{"compound": "InMn2Rb3Cl9", "space_group": "P-3m1", "method": "r2SCAN+U+rVV10", "formation energy [eV per atom]": -1.80}
{"compound": "PuTlNaBr6", "space_group": "P-31c", "method": "r2SCAN+U", "formation energy [eV per atom]": -1.51}
{"compound": "SnNi3Ca2Ge", "space_group": "Pmma", "method": "r2SCAN", "formation energy [eV per atom]": -0.46}
{"compound": "La2Co3RuSi4", "space_group": "P-4m2", "method": "r2SCAN", "formation energy [eV per atom]": -0.72}
{"compound": "ZnIr3Mg4", "space_group": "I4/mmm", "method": "r2SCAN", "formation energy [eV per atom]": -0.33}
{"compound": "MoZrHf2", "space_group": "P4/mmm", "method": "r2SCAN", "formation energy [eV per atom]": 0.03}
{"compound": "C16H19BrN2O", "space_group": "P-1", "method": "r2SCAN+rVV10", "formation energy [eV per atom]": -0.12}
{"compound": "Fr2Cu2HfSe4", "space_group": "C222", "method": "r2SCAN+rVV10", "formation energy [eV per atom]": -1.13}
{"compound": "L12 Zn3Ti", "space_group": "Pm-3m", "method": "r2SCAN", "formation energy [eV per atom]": -0.23}
{"compound": "Sc4PTe3", "space_group": "Cmmm", "method": "r2SCAN", "formation energy [eV per atom]": -1.43}
{"compound": "K3Rb3Te4S2", "space_group": "P-62m", "method": "r2SCAN+rVV10", "formation energy [eV per atom]": -1.01}
{"compound": "AmSr2SbO6", "space_group": "P21/c", "method": "r2SCAN", "formation energy [eV per atom]": -2.73}